Calculated properties

Q: What does G0W0@ωB97X-D3(BJ)//ωB97X-D3(BJ) give for gaseous SnF4(CO) (name: carbonyltetrafluorotin) (remark: not checked against measurements)?
A: The ionisation energy of occupied level 2, counted from the highest, degenerate levels grouped is 15.2 eV, the ionisation energy of occupied level 3, counted from the highest, degenerate levels grouped is 15.6 eV, the ionisation energy of occupied level 4, counted from the highest, degenerate levels grouped is 15.6 eV, the ionisation energy of occupied level 5, counted from the highest, degenerate levels grouped is 16.9 eV, the ionisation energy of occupied level 6, counted from the highest, degenerate levels grouped is 17.4 eV and the ionisation energy of occupied level 7, counted from the highest, degenerate levels grouped is 18.3 eV.

Q: What does r2SCAN meta-GGA give for Nb on Hf's site in a stack of monoclinic HfO2(010) between Mo(110) electrodes with 5.6 more O per nm² (10.5 Å from the electrode's outer plane at interface 2, in the monoclinic HfO2, at a site bonded to 7 O, 9.4×10¹³ per cm²) (remark: one site in one model; a level is partly filled, so the charge isn't a whole one)?
A: The change in the electrode's Bader electron count caused by the defect is 0.04 and the Bader charge of the Nb atom is 2.55 e.

Q: What does r2SCAN meta-GGA give for an O atom (bonded to 1 In, 1 Ga and 1 Zn; 3.33 Å from the defect) at interstitial H (charge -1; as H on metal; nearest metals In at 1.8 Å, Zn at 2.5 Å, Ga at 2.9 Å, In at 3.1 Å and Ga at 3.1 Å) in a-InGaZnO₄ (cooling rate 3 K/ps) (remark: such values missed their lab check; a learned potential made the glass; usually not the lowest form at this charge; includes a lasting rearrangement of the glass)?
A: The electric quadrupole coupling constant C_Q of the O-17 nucleus is 5.12 MHz and the η (EFG) is 0.84.

Q: What does r2SCAN ΔSCF on r2SCAN+rVV10 geometries give for a C atom (bonded to 3 H and O; one of 3 alike) of intact adsorbed Si(nPr)(OMe)3 on (2×2)-O/Ru(0001) (0.25 ML, hcp hollow) (surface coverage 0.57 nm⁻²) (remark: not checked against measurements)?
A: The core-level C 1s binding-energy shift (relative to C bonded to 3 H and O in gaseous Si(nPr)(OMe)3, a mean over 3 such atoms, after adding the adsorbate-free surface's work function) is -0.68 eV, the initial-state part of the C 1s shift (relative to C bonded to 3 H and O in gaseous Si(nPr)(OMe)3, a mean over 3 such atoms, after adding the adsorbate-free surface's work function) is 1.49 eV and the final-state (screening) part of the C 1s shift (relative to C bonded to 3 H and O in gaseous Si(nPr)(OMe)3, a mean over 3 such atoms, after adding the adsorbate-free surface's work function) is -2.17 eV.

Task: estimate the HSE06 ΔSCF result for an Al atom (bonded to 4 O at 1.75 to 1.99 Å; 3.8 Å from the defect's centre; 2.9 Å into the amorphous Al2O3 from the interface) at an O vacancy with added F (charge +1; 0.9 Å into the amorphous Al2O3 from the interface) in a stack of Al₂O₃ on InGaZnO₄ (both amorphous) (remark: atoms' shifts narrowly missed their lab check; one small model of the interface; includes a wider rearrangement of the stack; atoms move off their sites; the frozen core made Al's shifts 12% off in test molecules).
Answer: Al 2p chemical shift from the average binding energy in the bulk-like region of the amorphous Al₂O₃ in the absence of the defect 0.95 eV

Task: estimate the DFT (PBEsol) result for Hf on In's site next to a vacancy of In in zinc-blende InP (space group F-43m) (in the lowest form on its migration path) (remark: the same calculation in r2SCAN missed its lab check).
Answer: defect relaxation volume in charge state -2 at E_F = E_VBM -26.1 Å³ and relaxation volume in charge state -2 with the Fermi level at the conduction band minimum -51.8 Å³

Task: estimate the rev-vdW-DF2 result for the reaction Ir(C2H4)2(acac)* → Ir(C2H4)2* + acac* on Ir(111) precovered with 5.6 CO per nm² (1.61 nm² cell, acac: acetylacetonate) (remark: this method missed its lab check on clean surfaces' barriers; DFT didn't follow the whole path).
Answer: energy barrier for the surface reaction from the adsorbed initial state 0.68 eV and transition-state energy relative to the gas-phase reactant -0.93 eV

Q: What does PBEsol on HSE06 geometries give for a substitutional Zn impurity neighboring the Ni interstitial (Zn_{Si}–Niᵢ) in diamond cubic silicon (charge 0, spin 1, about C3v symmetry, nucleus: Si with 3 Si at 2.34 to 2.36 Å, 1 Ni at 2.49 Å and 1 Zn at 2.51 Å, 2.49 Å from the atom with the most spin, mean of 3 alike) (remark: the ground state is unsure)?
A: The N↑ − N↓ in the atom's Voronoi cell is 0.143 electrons.

Task: estimate the r2SCAN molecular dynamics result for one impact of a neutral 5 eV O atom on rearranged configuration of F- and NH-bearing amorphous Si₃N₄ (normal incidence, aimed 0.1 Å from the highest Si atom, on a line passing 0.69 Å from an F 0.6 Å above the top and 0.10 Å from an Si 0.8 Å below the top, slab at 0 K, depths below the host's highest atom, negative above it) (remark: one trajectory, not a mean; a learned potential made the glass).
Answer: distance from the projectile to the nearest atom at 1.2 fs 2.86 Å, distance from the projectile to the nearest atom at 9.3 fs 2.26 Å, distance from the projectile to the nearest atom at 17.4 fs 1.71 Å, distance from the projectile to the nearest atom at 29.9 fs 1.52 Å, distance from the projectile to the nearest atom at 44.9 fs 2.12 Å and distance from the projectile to the nearest atom at 56.9 fs 1.70 Å

Task: estimate the PBE0-D3(BJ)//ωB97X-D3(BJ) result for the gas-phase abstraction WO2Cl2 + SiCl3 → WO2Cl + SiCl4 (remark: the same calculation in ωB97M-V missed its lab check on transition metals' reaction enthalpies; strong spin-orbit coupling is left out).
Answer: heat of reaction ΔH at 298 K -1.7 kJ/mol

Task: estimate the DFT (PBEsol) result for planar-constrained hexagonal h-AlN with 12.5% of the cations replaced by Sr and 12.5% by Sn (unstressed, disorder represented by a single Al₃₆Sr₆Sn₆N₄₈ quasirandom cell) (remark: not checked against measurements).
Answer: relative energy (wurtzite phase = 0) 233.4 meV per formula unit

Task: estimate the r2SCAN with HSE06 band edges result for interstitial As in Zn2SnO4 (space group P4122) (remark: a lower state may be missing).
Answer: lowest stable charge state q 0.00 e